Calculated properties

formula  space group  system  method  remark  surface energy γ [J/m^2]
PbSnTe2  P4/mmm  (110) surface, 9.5 Å film  PBEsol  -  0.27
NbP2  C2/m  (100) surface, 15.4 Å film  PBEsol  -  2.44
Zn₂SSe  Cm  (010) surface, 3.9 Å film  LDA  doubtful: it includes the strain energy of another functional's geometry  0.56
W₃GeSi₅  Fmm2  (100) surface, 4.6 Å film  PBE  doubtful: it includes the strain energy of another functional's geometry  2.08
SnGeO₄  Cmmm  (100) surface, 9.7 Å film  PBEsol  -  1.24
HfZrN₂  P4/mmm  (110) surface, 6.8 Å film  optB88-vdW  doubtful: it includes the strain energy of another functional's geometry  1.75
NiSi  Pmmn  (001) surface, 4.7 Å film  PBEsol  -  1.93
wurtzite MgSe  P6₃mc  (112̄0) surface, 10.6 Å film  r²SCAN  -  0.51